First-principles data

r2SCAN+rVV10 run on O vacancy with added F near the interface of amorphous SiO2 on monolayer MoS2, at a depth of 1.8 Å in amorphous SiO2 from interface 1 (remark: one site in one model; shallow levels aren't counted; includes a wider rearrangement of the stack) finished: stable charge with the Fermi level at the VBM of monolayer MoS2 = 1 e, stable charge with the Fermi level at the CBM of monolayer MoS2 = 0.00 e
HISS run on V_S with NH added near the interface between amorphous Al2O3 and monolayer MoS2, 1.5 Å inside the MoS2 monolayer, measured from interface 1 (remark: one site in one model; shallow levels aren't counted; the passivant doesn't stay bonded at the defect) finished: stable charge with the Fermi level at the VBM of monolayer MoS2 = 2 e, stable charge with the Fermi level at the CBM of monolayer MoS2 = 0.00 e